## beta-SiC, W atom occupying a Si lattice site, charge +2, defect conc. 1E20 cm-3, w/o free-carrier scattering
PBEsol (partly with r2SCAN force constants) + T-matrix and Boltzmann transport results
remark: the same calculation in r2SCAN missed its lab check on dopants that give free carriers; the defect's scattering is probably a little low; from a small supercell, whose images affect the defect strongly
lattice thermal conductivity at 300 K (free paths limited by boundaries to 20 nm): 28.0 W/(m K)
lattice thermal conductivity at 300 K (free paths limited by boundaries to 100 nm): 56.2 W/(m K)
lattice thermal conductivity at 300 K (free paths limited by boundaries to 1000 nm): 81.2 W/(m K)

## MgO, Rh atom occupying a Mg lattice site, charge +1, defect conc. 1E20 cm-3, w/o free-carrier scattering
r2SCAN + T-matrix and Boltzmann transport results
remark: this method missed its lab check on dopants that give free carriers
lattice thermal conductivity at 300 K (with only the defect's mass change): 44.1 W/(m K)

## alpha-Al2O3 (R-3c), Sb on Al's site, charge +2, no free-carrier scattering, 1e20 defects/cm³, averaged over directions
HSE06 (partly with r2SCAN force constants) + T-matrix and Boltzmann transport results
remark: the same calculation in r2SCAN missed its lab check on dopants that give free carriers; the defect's scattering is probably a little low
lattice thermal conductivity at 300 K (free paths limited by boundaries to 20 nm): 10.5 W/(m K)
lattice thermal conductivity at 300 K (free paths limited by boundaries to 100 nm): 15.9 W/(m K)
lattice thermal conductivity at 300 K (free paths limited by boundaries to 1000 nm): 22.7 W/(m K)

## β-Ga2O3 (C2/m), Si on Ga's site, tetrahedral Ga site, charge +1, no free-carrier scattering, averaged over directions
r2SCAN + T-matrix and Boltzmann transport results
remark: this method missed its lab check on dopants that give free carriers; the defect's scattering is probably a little low
lattice thermal conductivity at 300 K (1e17 defects/cm³): 18.7 W/(m K)
lattice thermal conductivity at 300 K (1e18 defects/cm³): 18.7 W/(m K)
lattice thermal conductivity at 300 K (1e19 defects/cm³): 18.5 W/(m K)
lattice thermal conductivity at 300 K (1e20 defects/cm³): 16.5 W/(m K)
lattice thermal conductivity at 300 K (1e21 defects/cm³): 10.6 W/(m K)

## GaSb, Ge atom occupying a Ga lattice site, charge +1, defect conc. 1E20 cm-3, w/o free-carrier scattering
HSE06 (partly with r2SCAN force constants) + T-matrix and Boltzmann transport results
remark: the same calculation in r2SCAN missed its lab check on dopants that give free carriers; the defect's scattering is probably a little low; the change in the bonds probably reaches beyond the atoms calculated
lattice thermal conductivity at 300 K (with only the defect's force-constant change): 38.5 W/(m K)

## diamond cubic Si (Fd-3m), As on Si's site, charge +1, no free-carrier scattering, 1e20 defects/cm³
r2SCAN + T-matrix and Boltzmann transport results
remark: this method missed its lab check on dopants that give free carriers
lattice thermal conductivity at 300 K (free paths limited by boundaries to 20 nm): 14.5 W/(m K)
lattice thermal conductivity at 300 K (free paths limited by boundaries to 100 nm): 30.2 W/(m K)
lattice thermal conductivity at 300 K (free paths limited by boundaries to 1000 nm): 51.8 W/(m K)

## cubic diamond (C), substitutional Mo dopant, defect conc. 1E20/cm³, zero charge, 2 unpaired e⁻
r2SCAN + T-matrix and Boltzmann transport results
remark: this method missed its lab check; leaves out scattering by the defect's spin or reorientation
lattice thermal conductivity at 300 K (free paths limited by boundaries to 20 nm): 60.9 W/(m K)
lattice thermal conductivity at 300 K (free paths limited by boundaries to 100 nm): 159 W/(m K)
lattice thermal conductivity at 300 K (free paths limited by boundaries to 1000 nm): 289 W/(m K)

## zinc-blende GaAs (F-43m), Ag on Ga's site, charge -2, no free-carrier scattering, 1e20 defects/cm³
PBEsol (partly with r2SCAN force constants) + T-matrix and Boltzmann transport results
remark: the same calculation in r2SCAN missed its lab check on dopants that give free carriers
lattice thermal conductivity at 300 K (with only the defect's mass change): 32.0 W/(m K)

## AlN, Bi atom occupying an Al lattice site, charge state +2, free-carrier scattering neglected, defect concentration 1 × 10²⁰ cm⁻³, directionally averaged
PBEsol (partly with r2SCAN force constants) + T-matrix and Boltzmann transport results
remark: the same calculation in r2SCAN missed its lab check on dopants that give free carriers; the defect's scattering is probably a little low; from a small supercell, whose images affect the defect strongly
lattice thermal conductivity at 300 K (free paths limited by boundaries to 20 nm): 26.8 W/(m K)
lattice thermal conductivity at 300 K (free paths limited by boundaries to 100 nm): 52.4 W/(m K)
lattice thermal conductivity at 300 K (free paths limited by boundaries to 1000 nm): 74.4 W/(m K)

## cubic BAs, Sn atom occupying a B lattice site, charge +1, defect conc. 1E20 cm-3, w/o free-carrier scattering
r2SCAN + T-matrix and Boltzmann transport results
remark: this method missed its lab check on dopants that give free carriers
lattice thermal conductivity at 300 K (with only the defect's mass change): 145 W/(m K)
lattice thermal conductivity at 300 K (with only the defect's force-constant change): 191 W/(m K)

## cubic BN, As in an interstitial position, charge state -1, free-carrier scattering neglected
PBEsol (partly with r2SCAN force constants) + T-matrix and Boltzmann transport results
remark: the same calculation in r2SCAN missed its lab check on dopants that give free carriers; the defect's scattering is probably a little low; from a small supercell, whose images affect the defect strongly
lattice thermal conductivity at 300 K (1e17 defects/cm³): 861 W/(m K)
lattice thermal conductivity at 300 K (1e18 defects/cm³): 809 W/(m K)
lattice thermal conductivity at 300 K (1e19 defects/cm³): 591 W/(m K)
lattice thermal conductivity at 300 K (1e20 defects/cm³): 254 W/(m K)

## zinc blende Ge0.5Si0.5, Al atom occupying a Ge lattice site, ordered cell, defect charge -1, defect density 1e20 cm⁻³, scattering by free carriers not included
HSE06 (partly with r2SCAN force constants) + T-matrix and Boltzmann transport results
remark: the same calculation in r2SCAN missed its lab check on dopants that give free carriers; the real, disordered material conducts heat much less well
lattice thermal conductivity at 300 K (with only the defect's mass change): 96.0 W/(m K)
lattice thermal conductivity at 300 K (with only the defect's force-constant change): 103 W/(m K)

## ZnInGaO4 (R3m), Fe on Zn's site, ordered model, charge +2, 4 unpaired electrons, no free-carrier scattering, 1e20 defects/cm³
HSE06 (partly with r2SCAN force constants) + T-matrix and Boltzmann transport results
remark: the same calculation in r2SCAN missed its lab check on dopants that give free carriers; the defect's scattering is probably a little low; leaves out scattering by the defect's spin or reorientation; the real, disordered material conducts heat much less well
lattice thermal conductivity at 300 K (perpendicular to c): 22.6 W/(m K)
lattice thermal conductivity at 300 K (along c): 16.9 W/(m K)

## GaP, O atom occupying a P lattice site, charge -1, defect conc. 1E20 cm-3, w/o free-carrier scattering
PBEsol (partly with r2SCAN force constants) + T-matrix and Boltzmann transport results
remark: the same calculation in r2SCAN missed its lab check on dopants that give free carriers; from a small supercell, whose images affect the defect strongly
lattice thermal conductivity at 300 K (with only the defect's mass change): 92.4 W/(m K)

## InN, Ge atom occupying an In lattice site, charge +1, defect conc. 1E20 cm-3, w/o free-carrier scattering
HSE06 (partly with r2SCAN force constants) + T-matrix and Boltzmann transport results
remark: the same calculation in r2SCAN missed its lab check on dopants that give free carriers; the defect's scattering is probably a little low
lattice thermal conductivity at 300 K (perpendicular to c): 75.7 W/(m K)
lattice thermal conductivity at 300 K (along c): 78.8 W/(m K)

## β-Si3N4 (P63/m, No. 176), In atom occupying a Si lattice site, charge state -3, off-site In (interstitial–vacancy-like), free-carrier scattering neglected, defect concentration 1×10²⁰ cm⁻³, directionally averaged
HSE06 (partly with r2SCAN force constants) + T-matrix and Boltzmann transport results
remark: the same calculation in r2SCAN missed its lab check on dopants that give free carriers; the defect's scattering is probably a little low; this method makes the pure crystal's conductivity far too high
lattice thermal conductivity at 300 K (free paths limited by boundaries to 20 nm): 15.3 W/(m K)
lattice thermal conductivity at 300 K (free paths limited by boundaries to 100 nm): 26.1 W/(m K)
lattice thermal conductivity at 300 K (free paths limited by boundaries to 1000 nm): 38.6 W/(m K)